compound, space group, case, method, result
InCr3VTe8, R3m, "neutral Te-site vacancy (v_Te) (next to 3 Cr and 1 In), simulation box of 26 atoms", PBEsol+DMFT, largest persistent d-electron local moment in the paramagnet 3.618 μB; largest unscreened (instantaneous) d-shell local moment 3.805 μB
Mn2Co3Al, Cmmm, -, PBEsol+DMFT, largest persistent d-electron local moment in the paramagnet 3.152 μB; largest unscreened (instantaneous) d-shell local moment 3.397 μB
hexagonal MnCoGe, P6_3/mmc, "Fe at the Mn position (Fe_Mn), dopant: Fe, 8.33%", PBEsol+DMFT, largest persistent d-electron local moment in the paramagnet 3.157 μB; largest unscreened (instantaneous) d-shell local moment 3.393 μB
HfCrAl4, Pmma, -, PBEsol+DMFT, largest persistent d-electron local moment in the paramagnet 1.124 μB; largest unscreened (instantaneous) d-shell local moment 2.236 μB; quasiparticle mass enhancement 2.213